Calculated properties

[r²SCAN] NiPdGeSi [Pm], -2% strain applied along the [100] axis: theoretical band gap = 0.00 eV
[revTPSS] Nb7HfC2N6 [Pmm2], at p = 10 GPa: theoretical band gap = 0.00 eV